DFT results

Crystal; Space group; Case; Functional; Median v_g (heat carriers, lowest-κ direction) [km s⁻¹]; Median lifetime of phonons carrying heat along the worst-conducting direction [ps]
orthorhombic BaAu2GeS4; No. 23; at T = 600 K; r2SCAN+rVV10; 0.98; 7.1
rhombohedral PtTe; No. 166; at T = 300 K; r2SCAN+rVV10; 0.83; 93